Calculated properties

monoclinic ZrO2 (No. 14), Ga–Cl complex (GaZr–ClO), charge +1, spin 1/2, on the O site with 3 Zr at a mean 2.09 Å, about C1 symmetry, nucleus: Cl with 1 Ga at 2.34 Å and 2 Zr at 2.50 to 2.62 Å, part of the defect, 2.87 Å from the atom with the most spin / PBEsol on HSE06 geometries (remark: this charge is never the stable one) / C_Q(³⁵Cl): -17.1 MHz / spin density integrated over the atom's Voronoi cell: 0.022 electrons